DFT results

* Hg2Cd4S3Se3 in P3m1, +0.8% biaxial strain in the (0001) plane: DFT-HSE06 computed band gap 0.97 eV
* U2NiZnSn2 in P-6m2, #187: DFT-r2SCAN computed band gap 0.00 eV
* Li2MnSiSe4 in I-42m, #121, (001) plane strained biaxially by +1.5%: r²SCANh computed band gap 2.94 eV
* Hf5MoIr4 in P4/mmm, #123: optB88-vdW computed band gap 0.00 eV
* AlGaS2Te in Pmm2, #25, strained +1.5% in shear between [100] and [001]: DFT-HSE06 computed band gap 3.20 eV
* InGaAlN3 in Pmm2, #25, Pmm2 chemical order, 60% hetero-pairs: DFT-r2SCAN computed band gap 1.57 eV
* ordered Hg0.2Zn0.8Se0.4Te0.6 in R3m, #160: DFT-PBEsol computed band gap 0.00 eV
* Fe6AlGe in P-6m2, #187, spin-polarized, FM: optPBE-vdW computed band gap 0.00 eV
* Sn3S3Se2Te in P3m1, #156, (0001) plane strained biaxially by -0.8%: HSE06+D3(BJ) computed band gap 0.00 eV
* Ag4CuAuV2Te8 in I-4m2, #119: DFT-HSE06 computed band gap 1.19 eV
* ordered Sn0.25Ge0.75 in P-4m2, #115: SCAN computed band gap 0.00 eV
* BaMnAlIn2 in P4/mmm, #123: DFT-PBEsol computed band gap 0.00 eV